{"formula": "HfTi₂GeO₈", "sg": "Immm, orthorhombic", "case": "F_O defect (next to 1 Hf and 2 Ti), substitution level 1/32", "xc": "r2SCAN+D3(BJ)-ATM", "remark": "doubtful: the moment doesn't fit the electron count, so bands are partly filled on this k-mesh", "M_tot per cell [μB]": 0.817, "maximum site-projected spin moment [μB]": 0.222}
{"formula": "Mg2CdHgTe4", "sg": "Amm2", "case": "Bi substituting for Te (next to 1 Cd, 1 Hg and 2 Mg), 1 in 16", "xc": "GGA-PBEsol", "remark": "doubtful", "M_tot per cell [μB]": 0.174, "maximum site-projected spin moment [μB]": 0.031}